Simulation summary

r²SCAN gives InGa2B2Bi5 (R3m) (+2.4% biaxial strain in the (0001) plane) a strain perpendicular to the (0001) plane of -1.375 %.